Calculated properties

| crystal | space group | system | method | remark | result |
|---|---|---|---|---|---|
| Sc2Ru3Al | Cmmm | (100) slab, slab thickness = 8.7 Å | rev-vdW-DF2 | doubtful: it includes the strain energy of another functional's geometry | γ_surf 2.22 J/m2 |
| Ba2GaAl | R3m | neutral Ga vacancy, supercell of 28 atoms | DFT (r2SCAN) | - | average DOS within approximately ±0.4 eV of the Fermi level 0.848 states/eV per atom |
| Eu2O2S | P-3m1 | neutral Cu interstitial defect, relative to the pure elements, supercell of 30 atoms | DFT-PBEsol | - | defect formation energy 0.21 eV |
| HfNi2B2 | I4/mmm | (100) slab, slab thickness = 6.8 Å | HSEsol | doubtful: it includes the strain energy of another functional's geometry | γ_surf 3.51 J/m2 |
| HgZn2Se2Te | P3m1 | - | DFT-PBEsol | without LO-TO splitting | top zone-centre optical mode 222 cm^-1 |
| RbZnInAs2 | C2/m | Ga substituting for Zn, 1 of 6 replaced | N12 | doubtful: it includes the strain energy of another functional's geometry | ΔE_sub 0.14 eV |
| LaNbPO | P4/nmm | (100) slab, slab thickness = 12.0 Å | DFT-PBEsol | - | γ_surf 1.51 J/m2 |
| YRh4Ga2Al | R-3m | - | HSE12s | - | calculated bandgap energy 0.00 eV |
| Ta2Te2Se | - | neutral Se vacancy in a sheet, supercell of 30 atoms | DFT (LDA) | doubtful | electron work function 4.86 eV |
| ScAlGe | C2/m | - | HSE12+SOC | - | calculated bandgap energy 0.00 eV |
| Sc5In3N8 | Pmmm | neutral In vacancy (site 3 of 3), supercell of 32 atoms | DFT-PBEsol | doubtful: the moment doesn't fit the electron count, so bands are partly filled on this k-mesh | net magnetic moment of the simulation cell (spin only) 1.918 μB; maximum atom-resolved spin moment 0.190 μB |
| Sc6Si2C | Fm-3m | - | PET-MAD-S 1.6 (machine-learned potential) | - | G_Hill 50.86 GPa; Hill Young's modulus E_H 129.1 GPa; C11 144.8 GPa; C12 67.58 GPa; C44 61.15 GPa; Poisson's ratio (Hill) 0.269 |
| LaYIrGa | Amm2 | (010) slab, slab thickness = 10.4 Å | BEEF-vdW | - | electron work function 3.17 eV |
| Nb4CoRh3 | Fmm2 | - | hybrid DFT (HSE06) | doubtful: it includes the strain energy of another functional's geometry | heat of formation -0.31 eV per atom |
| VPt3S3Se5 | Cm | N substituting for S (site 1 of 3), N doping level: 16.7% | HSE06+D3(BJ) | - | net magnetic moment of the simulation cell (spin only) 1.599 μB; maximum atom-resolved spin moment 1.266 μB |
| Pt6Ni5Zn | Immm | (001) slab, slab thickness = 17.2 Å | DFT (r2SCAN) | doubtful | γ_surf 2.29 J/m2 |